DFT results

crystal & symmetry & system & functional & defect formation energy [eV] \\
\hline
hexagonal ScRuP & No. 189 & neutral Sc antisite on the Ru site (Sc$_\text{Ru}$), 27-atom simulation cell, with respect to the elemental phases & PET-MAD-S 1.6 (machine-learned potential) & 0.5 \\
tetragonal ordered Zn$_2$Ge$_{0.5}$Si$_{0.5}$O$_4$ & No. 82 & neutral O self-interstitial (O$_\text{i}$), 42-atom simulation cell, with respect to the elemental phases & SevenNet-0 (machine-learned potential) & 2.0 \\